1. Fe₂CuAl₃ [P4/mmm, No. 123]: DFT (PBEsol) theoretical density 5.97 g/cc, ΔE vs. competing phases 8 meV/atom, N(EF) 0.76 per eV per atom
2. GaGe₃N₅ [C2/m, No. 12]: r2SCAN meta-GGA theoretical density 5.10 g/cc, ΔE vs. competing phases 68 meV/atom, cohesive energy per atom 4.47 eV atom⁻¹
3. PdS2O7 [I4/m]: vdW-DF-cx theoretical density 2.86 g/cc, ΔE vs. competing phases 13 meV/atom
4. SrLa₃SbSe₄ [Pnma, No. 62]: r2SCAN meta-GGA theoretical density 5.65 g/cc, ΔE vs. competing phases 116 meV/atom, cohesive energy per atom 4.98 eV atom⁻¹
5. U₂TiC₂ [C2, No. 5]: r2SCAN meta-GGA theoretical density 13.33 g/cc, cohesive energy per atom 6.63 eV atom⁻¹, N(EF) 0.843 per eV per atom
6. BaCo₂RuO₅ [P1, No. 1]: r²SCAN+U theoretical density 6.19 g/cc, ΔE vs. competing phases 51 meV/atom, N(EF) 0.20 per eV per atom
7. BaSrAg₂Bi₂ [Pnnm, No. 58]: r²SCAN+rVV10 theoretical density 7.61 g/cc, ΔE vs. competing phases 10 meV/atom, cohesive energy per atom 3.33 eV atom⁻¹, N(EF) 0.00 per eV per atom
8. CoPb [P4/nmm]: r2SCAN meta-GGA theoretical density 10.52 g/cc, ΔE vs. competing phases 89 meV/atom, cohesive energy per atom 3.68 eV atom⁻¹, N(EF) 0.62 per eV per atom
9. BaTi5GaN2 [P-1]: r2SCAN meta-GGA theoretical density 4.80 g/cc, ΔE vs. competing phases 91 meV/atom, cohesive energy per atom 5.26 eV atom⁻¹, N(EF) 0.60 per eV per atom
10. Zn2FeTa2O8 [C2/c]: r²SCAN+U+rVV10 theoretical density 7.68 g/cc, ΔE vs. competing phases 9 meV/atom
11. Li2Zn6MnFeO8(CO3)2 [P1]: r²SCAN+U theoretical density 4.37 g/cc, ΔE vs. competing phases 42 meV/atom
12. TiVN₂ [P2/c, No. 13]: r2SCAN meta-GGA theoretical density 5.66 g/cc, ΔE vs. competing phases 31 meV/atom, cohesive energy per atom 6.35 eV atom⁻¹, N(EF) 0.17 per eV per atom
13. Ni₂CoMoO₆ [C2/m, No. 12]: r²SCAN+U theoretical density 5.59 g/cc, ΔE vs. competing phases 128 meV/atom
14. BiSnGeO5 [C2/c]: r²SCAN+rVV10 theoretical density 6.97 g/cc, ΔE vs. competing phases 70 meV/atom, cohesive energy per atom 4.71 eV atom⁻¹
15. Zr₃Ti₂Mn₃ [R3m, No. 160], NSP calculation: r2SCAN meta-GGA theoretical density 6.69 g/cc, cohesive energy per atom 4.42 eV atom⁻¹, N(EF) 1.168 per eV per atom
16. Ba4PtIr2O12 [C2/m]: r2SCAN meta-GGA theoretical density 8.33 g/cc, cohesive energy per atom 5.08 eV atom⁻¹
17. LiSrCuO2 [C2/c], no spin: r2SCAN meta-GGA theoretical density 4.68 g/cc, cohesive energy per atom 4.49 eV atom⁻¹
18. molybdenum monoxide [P1̄, No. 2]: r2SCAN meta-GGA theoretical density 7.71 g/cc, ΔE vs. competing phases 68 meV/atom, cohesive energy per atom 5.75 eV atom⁻¹, N(EF) 0.27 per eV per atom
19. Ti₃NbGe₂ [Pmm2, No. 25]: r2SCAN meta-GGA theoretical density 6.46 g/cc, ΔE vs. competing phases -4 meV/atom, N(EF) 0.32 per eV per atom
20. Cu2ZnRuO4 [C2/m]: r2SCAN meta-GGA theoretical density 6.33 g/cc, cohesive energy per atom 4.36 eV atom⁻¹
21. Zn2AsN3 [Imm2]: r2SCAN meta-GGA theoretical density 5.98 g/cc, ΔE vs. competing phases 44 meV/atom, cohesive energy per atom 3.42 eV atom⁻¹
22. Li₃Mg₂Hf₂O₆N [C2/m, No. 12]: r2SCAN meta-GGA theoretical density 6.36 g/cc, ΔE vs. competing phases 39 meV/atom, cohesive energy per atom 5.83 eV atom⁻¹
23. RbLiFe2O4 [P-62c]: r²SCAN+U theoretical density 3.51 g/cc, ΔE vs. competing phases 23 meV/atom
24. Hg5GaP2O [P4/nmm]: r²SCAN+rVV10 theoretical density 10.25 g/cc, ΔE vs. competing phases 292 meV/atom, cohesive energy per atom 2.04 eV atom⁻¹, N(EF) 0.26 per eV per atom